PBE predicts that beta-brass (CuZn) (remark: doubtful) has an avg. Fermi velocity vF of 13.40 10⁵ m/s.

r2SCAN predicts that SiGe3O8 in C2 (-2% uniaxial strain along [010]) has a theoretical direct band gap of 4.483 eV.